compound  symmetry  system  method  remark  result
TaNbCSn  P-3m1  on the lattice of VNbCSn  rev-vdW-DF2  -  DOS within ~0.2 eV of EF 0.383 states/eV per atom
Ti4AuSnC2  P-6m2  on the lattice of V4AuSnC2  rVV10  -  DOS within ~0.2 eV of EF 0.660 states/eV per atom
WFe3Si2  P4/mmm  -  mTASK  -  DOS within ~0.2 eV of EF 0.366 states/eV per atom
GaAlNAs  R3m  -  MS-B86bl  -  DOS within ~0.2 eV of EF 0.146 states/eV per atom
Ru3Zn  P-6m2  (10-10) biaxial strain, ε = +2%  HSE06 hybrid DFT  -  DOS within ~0.2 eV of EF 0.412 states/eV per atom; mean carrier speed at the Fermi energy 6.819 10⁵ m/s; energy difference ΔE with respect to the unstrained lattice 17.86 meV atom⁻¹; mean in-plane stress (negative in compression) 10.03 GPa
MgTlO6Br  P312  lattice fixed to that of MgTlO6I  DFT (PBEsol)  -  DOS within ~0.2 eV of EF 0.518 states/eV per atom
L10 TaIr  -  +0.5% [100] uniaxial strain  DFT (PBEsol)  -  DOS within ~0.2 eV of EF 0.725 states/eV per atom; mean carrier speed at the Fermi energy 6.445 10⁵ m/s; energy difference ΔE with respect to the unstrained lattice 0.482 meV atom⁻¹; uniaxial stress (+ tensile, − compressive) 1.896 GPa
MoPt3Al2  P4/mmm  lattice fixed to that of MoRu3Al2  LDA (VWN)  -  DOS within ~0.2 eV of EF 0.769 states/eV per atom; largest local magnetic moment (spin contribution) 0.000 Bohr magnetons
Nb6PtAl  Pm-3  -  optPBE-vdW  -  DOS within ~0.2 eV of EF 1.521 states/eV per atom
Rh2PtAl3  P4/mmm  lattice fixed to that of Rh2CuAl3  optB88-vdW  -  DOS within ~0.2 eV of EF 0.452 states/eV per atom
Ni2CuSb  Fm-3m  -  DFT-LDA  -  DOS within ~0.2 eV of EF 0.470 states/eV per atom; mean carrier speed at the Fermi energy 6.631 10⁵ m/s
Zr2GaSb3  P-4m2  [100]–[001] shear strain: +1.2%  HISS+SOC  -  DOS within ~0.2 eV of EF 0.281 states/eV per atom; energy difference ΔE with respect to the unstrained lattice 0.759 meV atom⁻¹; shear stress 0.872 GPa
VAu  P21/m  -  optB88-vdW  -  DOS within ~0.2 eV of EF 0.958 states/eV per atom; mean carrier speed at the Fermi energy 3.158 10⁵ m/s
Nb3Rh  Pm-3n  (001) biaxial strain, ε = -0.75%  WC  -  DOS within ~0.2 eV of EF 0.792 states/eV per atom
NiAuAg2  R3m  -  SOGGA  -  DOS within ~0.2 eV of EF 0.630 states/eV per atom; mean carrier speed at the Fermi energy 4.957 10⁵ m/s; degree of spin polarisation around EF -33.00 %; largest local magnetic moment (spin contribution) 0.306 Bohr magnetons
CoAuNi  I4mm  -  BLYP  -  DOS within ~0.2 eV of EF 1.168 states/eV per atom; mean carrier speed at the Fermi energy 2.405 10⁵ m/s; degree of spin polarisation around EF -72.84 %; largest local magnetic moment (spin contribution) 1.814 Bohr magnetons
Ti4PtLi  P4/mmm  -  BEEF-vdW  -  DOS within ~0.2 eV of EF 0.597 states/eV per atom
Ag2Ga3  P-3m1  -  r2SCAN meta-GGA  -  DOS within ~0.2 eV of EF 0.377 states/eV per atom
Ti3Pt5  P4/mmm  -  DFT-LDA  -  DOS within ~0.2 eV of EF 0.498 states/eV per atom
Hf3TiCN3  P4/mmm  -  BEEF-vdW  -  DOS within ~0.2 eV of EF 0.326 states/eV per atom
Pt7Ag  Fm-3m  -  HSE06 hybrid DFT  doubtful  DOS within ~0.2 eV of EF 0.836 states/eV per atom
HfAgGa2  P4/mmm  -  DFT (PBEsol)  -  DOS within ~0.2 eV of EF 0.320 states/eV per atom; mean carrier speed at the Fermi energy 7.143 10⁵ m/s
Zr2SSeTe2  P3m1  at a pressure of 1 GPa  SOGGA11  -  DOS within ~0.2 eV of EF 0.192 states/eV per atom
SnGe3  P-4m2  (001) biaxial strain, ε = +1%  r2SCAN meta-GGA  -  DOS within ~0.2 eV of EF 0.039 states/eV per atom; energy difference ΔE with respect to the unstrained lattice 1.533 meV atom⁻¹; mean in-plane stress (negative in compression) 1.055 GPa
Au2Nb3  I4/mmm  at a pressure of 3 GPa  DFT (PBEsol)  -  DOS within ~0.2 eV of EF 0.966 states/eV per atom
PtAlSi  P4/nmm  -  TASK  -  DOS within ~0.2 eV of EF 0.290 states/eV per atom
AuAg4  I4/m  at a pressure of 10 GPa  DFT (PBEsol)  -  DOS within ~0.2 eV of EF 0.254 states/eV per atom
W2B  I4/mcm  +1.5% uniaxial strain along [100]  SCAN+rVV10  -  DOS within ~0.2 eV of EF 0.532 states/eV per atom; energy difference ΔE with respect to the unstrained lattice 3.462 meV atom⁻¹; uniaxial stress (+ tensile, − compressive) 6.285 GPa
HfCuAl  P4/nmm  lattice fixed to that of HfCuSn  r²SCAN+SOC  -  DOS within ~0.2 eV of EF 0.654 states/eV per atom
Pt5Au  Cmmm  -  HSE06 hybrid DFT  -  DOS within ~0.2 eV of EF 0.781 states/eV per atom
Sn3Ge2Si3  P3m1  at 2 GPa  HISS  -  DOS within ~0.2 eV of EF 0.089 states/eV per atom
Mn2OsSi  Pmmm  (100) biaxial strain, ε = +2.4%  PBEsol+SOC  doubtful  DOS within ~0.2 eV of EF 0.520 states/eV per atom; largest local magnetic moment (spin contribution) 2.745 Bohr magnetons; largest orbital moment magnitude on any atom 0.046 Bohr magnetons